Calculated properties

Q: What does ωB97X-D3(BJ) give for gaseous NMe2⁺ (singlet, rearranged, cation of: dimethylaminyl radical)?
A: The minimum interatomic separation between C and H is 1.086 Å and the minimum interatomic separation between C and N is 1.270 Å.